Q: What does DFT-HSE06 give for Mo on C's site in C (Fd-3m) (charge +1, spin 1/2, about C2v symmetry, nucleus: C with 4 C at 1.52 to 1.55 Å, 3.91 Å from the atom with the most spin, mean of 4 alike)?
A: The ¹³C isotropic hyperfine parameter a_iso is 2.16 MHz, the b(¹³C) (where A∥ = a + 2b) is 0.58 MHz, the Voronoi spin population of the atom is 0.003 electrons and the p-projected spin magnetization within the atom's PAW sphere is 0.001 electrons.